[PET-MAD-S 1.6+D3(BJ) (machine-learned potential)] Al2Ga4Se5S, isolated sheet (remark: doubtful: the cell and its end members may not have kept one structure): E_mix (reference: Al6Se5S and Ga6Se5S sheets of the same type) = -11.66 meV atom⁻¹